Calculated properties

At the PBEsol on r²SCAN+rVV10 geometries level, a free-standing (011) film of 8 cation layers cut from polar orthorhombic (Pca21) ZrO2 (polar axis c, with 1 × (O replaced by 2 Cl) on each face per 38 Å² cell, faces named by its polarization as cut) (remark: not checked against measurements; the film left that phase as it relaxed, and what it became depends on the search; the bare film is only metastable) shows a formation energy of the Cl-substituted slab from the clean slab and HCl with loss of H2O, per O replaced by 2 Cl (negative if favourable) of -2.392 eV. At the r²SCAN+rVV10 level, a free-standing (100) film of 6 cation layers cut from polar orthorhombic (Pca21) Hf0.5Zr0.5O2 (polar axis c, Hf and Zr in alternate planes, with 1 × (O replaced by NH) on each face per 26 Å² cell) (remark: not checked against measurements; the bare film is only metastable) shows an energy per O-to-NH exchange on the clean film by reaction with NH3 and loss of H2O (products minus reactants) of 1.053 eV.